DFT results

Calculations on schafarzikite-type NiSb2O4 with DFT (r2SCAN) yield a compression modulus of 66 GPa.

Calculations on monoclinic Co1 Ge1 Na2 O4 (space group Pc) with r²SCAN+U yield a compression modulus of 77 GPa.

With r²SCAN+U, we obtain for monoclinic Ca5 O6 V1 (space group C2/m) a compression modulus of 125 GPa.

With DFT (r2SCAN), we obtain for Ti2Ni-type Hf2Co a compression modulus of 142 GPa.